When TaNb6N7 (R-3) (at 3 GPa) is calculated with PET-OMat-S (machine-learned potential), the average volume per atom is 10.9 Å³/atom.